DFT results

compound, space group, theory, lattice thermal conductivity κa at 300 K from r2SCAN BTE calculations [W/(m·K)], "component of the lattice thermal conductivity tensor along b at 300 K (DFT-r2SCAN, BTE) [W/(m·K)]", c-axis lattice thermal conductivity at 300 K from the Boltzmann transport equation with r2SCAN [W/(m·K)], "phonon mean free path at which the normalized cumulative κL reaches 0.5 (BTE with r2SCAN, T = 300 K) [nm]", "isotope-pure κph at T = 300 K, averaged over directions (BTE, r2SCAN) [W/(m·K)]", "four-phonon contribution to the total scattering rate of heat-carrying phonons at 300 K (BTE, r2SCAN) [%]"
orthorhombic ordered Sn0.75Si0.25O2, Immm, DFT-r2SCAN, 22.56, 13.84, 17.58, 55.2, 18.51, 4.8
tetragonal AlBe2CuTe4, I-42m, r2SCAN+rVV10, 19.58, 19.58, 17.51, 178.0, 20.12, 11.9